Calculated properties

Compound  Symmetry  System  Method  Remark  Result
tantalum(IV) carbide  Fm-3m, no. 225  random substitution of tantalum by aluminum, 2.9 defects per 100 lattice sites, i.e. 6% of the Ta sublattice, static lattice, directionally averaged  LDA + Kubo-Greenwood on PBEsol geometries  not checked against measurements; over 15% unsure, as the sampled cells differ  electrical resistivity in the T → 0 limit 12.5 μΩ cm; residual resistivity per unit defect concentration 4.3 μΩ cm per % of sites
4H-SiC  P63mc  Pd on Si's site, 4H polytype, hexagonal (h) Si site, charge -1, 3 unpaired electrons  HSE06 (partly with r2SCAN force constants) + T-matrix  not checked against measurements; the defect's scattering is probably a little low; a weak resonance can come from the cell's size; leaves out scattering by the defect's spin or reorientation; from a small supercell, whose images affect the defect strongly  phonon frequency at the scattering resonance 4.0 THz
scission of surface-bound NH<sub>2</sub>NH into surface-bound NH<sub>2</sub> and NH on W(110)  -  -  harmonic transition-state theory on r2SCAN+rVV10//rev-vdW-DF2  the same calculation in rev-vdW-DF2 missed its lab check on barriers  log₁₀ of the forward rate constant k<sub>f</sub> (s⁻¹) at 200 °C 9.6; log₁₀ of the forward rate constant k<sub>f</sub> (s⁻¹) at 300 °C 10.3; log₁₀ of the forward rate constant k<sub>f</sub> (s⁻¹) at 400 °C 10.8; log10 of the site-normalized backward rate constant in s⁻¹ at unit coverages, 300 °C -13.6
hydroxylated (001) surface of monoclinic HfO<sub>2</sub>, bearing 7.6 bridging OH groups per square nanometre  -  reaction O-H* + ZnEt2 → O-ZnEt* + C2H6 (first ligand exchange), 1.06 nm² slab cell  transition-state theory on rev-vdW-DF2//r2SCAN+rVV10  r2SCAN+rVV10 missed its lab check on barriers  base-10 logarithm of the rate constant (s⁻¹) at 300 °C, with the adsorbed state as the initial state 8.7; base-10 logarithm of the rate constant (s⁻¹) at 400 °C, with the adsorbed state as the initial state 9.3
amorphous GaZnO_x (Ga/Zn = 2/1)  -  nearest metal to an H on metal at an O vacancy holding one H (charge -1; with two electrons trapped on metals)  HSE06 ΔSCF on r2SCAN geometries  not checked against measurements; a learned potential made the glass; without the cell's charged background, about 0.2 eV higher per unit of positive charge; most sites are probably less stable than at charge +1  avg. ΔBE(Ga 2p) (4 Ga sites, vs. mean Ga BE of the defect-free film) -0.43 eV; lowest shift in Ga 2p core-electron binding energy (ΔCEBE) among 4 gallium sites, measured from the gallium mean in the defect-free film -0.89 eV; Ga 2p core-level binding energy shift relative to the Ga average in the defect-free film (maximum over 4 sites where the atom is Ga) 0.00 eV
TiO<sub>2</sub>/SnO<sub>2</sub> superlattice (rutile phase, (100) stacking)  -  period of 2 + 2 cation planes, relaxed to zero stress, Pc symmetry  r2SCAN+rVV10  not checked against measurements  CN_eff(Sn) 6; maximum displacement d<sub>max</sub> of Sn from its ideal site 0.06 Å; maximum displacement d<sub>max</sub> of O from its ideal site 0.10 Å
Si(111) with one H on each top Si atom  -  etch step (*Si)3SiH + HCl(g) → (*Si)3SiCl + H2(g) (HCl replacing H), lateral cell area of 1.15 nm²  transition-state theory on ωB97M-V//r2SCAN+rVV10  r2SCAN+rVV10 missed its lab check on barriers  lg(r/s⁻¹) per free surface site at 25 °C, starting from the gas at a pressure of 1 Torr -20.5; lg(r/s⁻¹) per free surface site at 250 °C, starting from the gas at a pressure of 1 Torr -10.3; lg(r/s⁻¹) per free surface site at 600 °C, starting from the gas at a pressure of 1 Torr -4.8; base-10 logarithm of the forward rate constant in s⁻¹ at 25 °C, with the adsorbed state as the initial state -13.2
aqueous-phase oxidation of SiF<sub>3</sub>-SiH<sub>3</sub> (a model cluster for silicon) by HO<sub>2</sub>⁻ at the Si-Si bond  -  microsolvated by 3 additional H2O, c(etchant) = 1 mol/L, oxidation in multiple steps  r2SCAN-D4/SMD//B3LYP-D4  this method missed its lab check  maximum Gibbs energy rise from the reactants or any minimum to a later transition state at 25 °C 48.1 kJ/mol; log10 of the pseudo-first-order Eyring rate constant per bond in s⁻¹ at 25 °C and 1 mol/L etchant 4.4
the reaction SiH3Cl* → SiH3* + Cl* on Si-terminated tetragonal WSi2(112)  -  -  r2SCAN+rVV10//rev-vdW-DF2  the same calculation in rev-vdW-DF2 missed its lab check  activation energy from the adsorbed reactant 0.32 eV; TS energy vs. gas-phase reactant -0.03 eV
low-density a-InGaZnO<sub>4</sub> (ρ = 4.75 g/cm³)  -  In atom (neighbours O at 2.08, 2.12, 2.19, 2.28, 2.37 and 2.37 Å; nearest metal Zn at 3.13 Å; 2.61 Å from the defect) at interstitial H (charge +1; as a hydroxyl; nearest metals In at 2.6 Å, In at 2.6 Å, Zn at 2.8 Å, In at 2.8 Å and Zn at 3.0 Å)  LAK ΔSCF on r2SCAN geometries  not checked against measurements; a learned potential made the glass; without the cell's charged background, about 0.2 eV higher per unit of positive charge  In 3d binding energy relative to the average for indium in the defect-free film 0.50 eV
amorphous In-Ga-Zn oxide (In:Ga:Zn = 2:2:1)  -  Ga atom (neighbours O at 1.83, 1.89, 1.95 and 2.01 Å; H at 1.82 Å; nearest metal In at 3.03 Å; 1.82 Å from the defect) at interstitial H (charge -1; as H on metal; nearest metals Ga at 1.8 Å, In at 1.9 Å, Ga at 2.8 Å, In at 3.1 Å and In at 3.3 Å)  HSE06 ΔSCF on r2SCAN geometries  not checked against measurements; a learned potential made the glass; usually not the lowest form at this charge; without the cell's charged background, about 0.2 eV higher per unit of positive charge  Ga 2p binding energy relative to the average for gallium in the defect-free film -0.28 eV
substitutional O at the Si site 3.8 Å below the Co/Si-terminated CoSi<sub>2</sub>(110) surface  -  off-site relaxation of O  r2SCAN+rVV10 on rescaled rev-vdW-DF2 geometries  the same calculation in rev-vdW-DF2 missed its lab check on pure metals  O-for-Si substitutional energy with μ(O) = E(H<sub>2</sub>O, gas) − E(H<sub>2</sub>, gas) and μ(Si) = E(solid Si) per atom 3.13 eV
Ga<sub>0.75</sub>Sc<sub>0.25</sub>N in the flat-layer P6_3/mmc-type hexagonal structure (planarity imposed), 16.7% of cation sites occupied by La  -  fully relaxed, single Ga<sub>28</sub>Sc<sub>12</sub>La<sub>8</sub>N<sub>48</sub> SQS  r²SCAN  not checked against measurements  ΔE vs. wurtzite (B4) 221.3 meV per formula unit
amorphous SiO<sub>2</sub> with 4.1×10¹⁴ OH/cm²  -  bis(tert-butylimido)bis(dimethylamido)molybdenum adsorbed on a full inhibitor layer of butylphosphonic acid (bound by BuPO3H2 + OH* → PC4H10O3* + H2O; 3.4 per nm²), less one molecule per cell,, lateral cell area: 1.45 nm²  transition-state theory on HSE06-D3(BJ)//r2SCAN+rVV10  not checked against measurements; one patch of a glass that a learned potential made; the slab has a lower form; with estimated vibrations  Arrhenius parameter E<sub>a</sub> of molecular desorption at 250 °C 0.97 eV; log10[k<sub>des</sub>,mol (s⁻¹)] at 150 °C 8.2; log10[k<sub>des</sub>,mol (s⁻¹)] at 250 °C 10.4; log10[k<sub>des</sub>,mol (s⁻¹)] at 350 °C 11.9
host-network oxygen near the interface of a-InGaZnO<sub>4</sub> covered by a-HfO<sub>2</sub>  -  2.7 Å into the amorphous InGaZnO4 from interface 1, total charge +1, reaction: O-H → H on another O, sought towards the channel's middle  HSE  one path at one site in one model; may include a change elsewhere in the stack; not checked against measurements  barrier for the forward reaction 0.77 eV; reverse activation energy 0.36 eV; reaction energy, ΔE 0.41 eV
bare non-crystalline Al<sub>2</sub>O<sub>3</sub>  -  Cl atom (in Cl3Hf; bonded to Hf, and to Al of the surface) of reacted HfCl4 (split into Cl3Hf (on Al and O) and Cl (on Al)), surface coverage 0.90 nm⁻²  r2SCAN on r2SCAN+rVV10 geometries  one small patch, and a learned potential made the glass; other products may be lower  atoms-in-molecules (AIM) charge on Cl in the ground state -0.72 e; Cl Bader charge (core-hole state, incl. hole charge) 0.03 e; Bader electrons gained by the adsorbate upon core-hole creation (overestimates the charge transfer) 0.18
B2 adsorbed on Si-terminated IrSi(011) (axes b < a < c)  -  -  rev-vdW-DF2  -  net Bader charge of the adsorbate 0.05 e; adsorption-induced work function change at a coverage of one adsorbate per 1.57 nm² -0.06 eV; harmonic ν<sub>max</sub> of the adsorbate 884 cm^-1
Si0.5Ge0.5(100)-(2×1), with one H on each dimer atom  -  reaction Si-H* + HfCl4 → Si-Cl* + HfHCl3, 1.22 nm² cell  r2SCAN+rVV10  one random arrangement of the alloy  d<sub>TS</sub>(Si–Cl) of the bond formed in the reaction 2.22 Å; d<sub>TS</sub>(Hf–H) of the bond formed in the reaction 1.88 Å; Si–H separation at the saddle point for the bond that breaks 2.01 Å; Hf–Cl separation at the saddle point for the bond that breaks 2.62 Å; TS imaginary frequency (lower bound) 36 cm^-1; ZPE correction to the transition-state energy, relative to the separated reactants -0.01 eV
bare Ru(0001) slab  -  dicarbonyl(cyclopentadienyl)cobalt adsorbed on a full inhibitor layer of acetylacetone (enol) (bound by Hacac → C5H7O2* + ½ H2; 2.5 per nm²), less one molecule per cell,, lateral cell area: 1.57 nm²  optB88-vdW//r2SCAN+rVV10  not checked against measurements  energy of molecular adsorption, with negative values meaning bound -0.90 eV
1T-palladium ditelluride  -  r2SCAN-relaxed structure  GGA-PBEsol  without dispersion, so weakly bound layers or chains may lie too far apart  ⟨v<sub>F</sub>⟩ 8.04 ×10⁵ m/s
V_O + N near the interface of a-HfO<sub>2</sub> on a-In<sub>3</sub>GaZn<sub>2</sub>O<sub>8</sub>  -  0.5 Å from interface 2 on the amorphous In<sub>3</sub>GaZn<sub>2</sub>O<sub>8</sub> side  TASK  one site in one model; a metastable level in HSE06; the glass itself may hold the carrier; includes a wider rearrangement of the stack; the same calculation in HSE06 missed its lab check  0/-1 CTL referenced to the VBM of amorphous In<sub>3</sub>GaZn<sub>2</sub>O<sub>8</sub> 1.27 eV
butanal adsorbed on diamond(100)-(2×1), with one H on each dimer atom  -  associative (non-dissociative) adsorption at 0.99 nm⁻²  HSE06-D3//r2SCAN+rVV10  not checked against measurements  adsorption energy E<sub>ads</sub> (negative = exothermic) -0.40 eV
Σ5 (310)[001] symmetric tilt GB in CsCl-type NiAl with Mo on Al sites  -  number of solute atoms per unit GB area = 3.86 nm⁻²  LAK + Landauer transport  the same calculation in r2SCAN missed its lab check on pure metals' clean boundaries; may not be converged  ΔRA relative to the clean boundary 0.511 fΩ m²; areal resistance 1.11 fΩ m²; mean electron reflection probability 52.5 %; area-normalized Landauer conductance 0.4741 ×10¹⁵ S/m²
gaseous AlMe2I⁻  -  doublet, anion of: iododimethylaluminium  ωB97X-D3(BJ)  -  Hirshfeld charge on Al 0.08 e; Hirshfeld group charge of each methyl ligand -0.33 e; Hirshfeld charge on I -0.41 e; Hirshfeld spin population on the Al atom 0.74; Hirshfeld spin population per CH3 ligand 0.09; Hirshfeld spin population on the I atom 0.08